{"compound": "MnSiN2", "space_group": "Pna21", "system": "+2.4% biaxial strain in the (001) plane", "method": "DFT (PBEsol)", "longest distance from Mn to its first shell of neighbours [Å]": 2.107, "strain normal to the (001) plane [%]": -1.853}
{"compound": "MnHgSe2", "space_group": "Cm", "system": "+3% uniaxial strain along [001]", "method": "DFT (PBE)", "longest distance from Mn to its first shell of neighbours [Å]": 2.580, "mean transverse strain [%]": -1.056}
{"compound": "MnCoPd2", "space_group": "Pmmm", "system": "uniaxial strain ε = -0.5% along [001]", "method": "DFT (PBE)", "longest distance from Mn to its first shell of neighbours [Å]": 2.767, "mean transverse strain [%]": 0.132}
{"compound": "ordered MnS0.5Te0.5", "space_group": "P21/m", "system": "uniaxial strain ε = -1.6% along [001]", "method": "DFT (PBE)", "longest distance from Mn to its first shell of neighbours [Å]": 2.874, "mean transverse strain [%]": 0.418}
{"compound": "MnFe2Ni3", "space_group": "P2/m", "system": "-0.75% (001) biaxial strain", "method": "DFT (PBEsol)", "longest distance from Mn to its first shell of neighbours [Å]": 2.486, "strain normal to the (001) plane [%]": 0.277}
{"compound": "manganese monosulfide (MnS)", "space_group": "Cmc21", "system": "uniaxial strain ε = +1% along [001]", "method": "DFT (PBEsol)", "longest distance from Mn to its first shell of neighbours [Å]": 2.332, "mean transverse strain [%]": -0.448}
{"compound": "MnFeNi2", "space_group": "Pmmm", "system": "-1% (100) biaxial strain", "method": "DFT (PBE)", "longest distance from Mn to its first shell of neighbours [Å]": 2.647, "strain normal to the (100) plane [%]": 0.799}
{"compound": "beta-Mn2V2O7", "space_group": "C2/m", "system": "+3% uniaxial strain along [100]", "method": "r2SCAN meta-GGA", "longest distance from Mn to its first shell of neighbours [Å]": 2.248, "mean transverse strain [%]": -0.930}